First-principles data

amorphous ternary oxide containing indium and zinc in a mole ratio of 2 to 1, O atom (bonded to 3 In and 1 Zn; 3.14 Å from the defect) at interstitial H (charge -1; as a hydroxyl; nearest metals In at 2.6 Å, Zn at 2.7 Å, In at 2.7 Å, In at 2.7 Å and Zn at 2.8 Å) | DFT-r2SCAN (remark: such values missed their lab check; a learned potential made the glass; it may ionize in a larger cell; metals trap two of the electrons, and in HSE06 such forms are almost never as stable as charge +1) | ¹⁷O quadrupole coupling C_Q (eQV_zz/h): -1.75 MHz | quadrupolar asymmetry: 0.80
wurtzite AlN in P63mc, Ni on Al's site, in its lowest form at each charge | DFT-HSE06 (remark: not checked against measurements) | ΔEf (q = 0) at a hydrostatic volume change ΔV/V0 = -1.5%: 27 meV | ΔEf (q = 0) at a hydrostatic volume change ΔV/V0 = +1.5%: -27 meV | E_form(ε_biax = -2%) − E_form(ε_biax = 0), (001) plane, q = 0: 34 meV | E_form(ε_biax = +2%) − E_form(ε_biax = 0), (001) plane, q = 0: -50 meV | formation enthalpy change of the defect in charge state 0 with uniaxial loading along [100] to -1% strain, preferred orientation: 6 meV | formation enthalpy change of the defect in charge state 0 with uniaxial loading along [100] to +1% strain, preferred orientation: -9 meV